Calculated properties

Na21Ba5B24 (P4/mmm), wavelength: 800, thickness: 10 / r2SCAN, for the best-conducting or the mean polarisation (remark: above a zero of ε1 at 2.77 eV that is too damped to count) / energy of the lowest-lying plasmon mode for the most conducting or the mean polarization: 9.19 eV
monoclinic Li5TiP3 (C2/m) / hybrid DFT (HSE06) / theoretical band gap: 1.25 eV
trigonal Rh2CuH3 (P-3m1) / DFT (r2SCAN) / magnetization M: 0.00 μB/atom
ZrNiAl (P-62m) / DFT (PBEsol) / volumetric mass density: 6.29 g/cm3 / electronic DOS g(EF): 0.40 per eV per atom